According to PET-OMAD-S (machine-learned potential), MgZr3 (space group Pmmn) (remark: without LO-TO splitting) has a highest zone-center phonon of 267 cm⁻¹.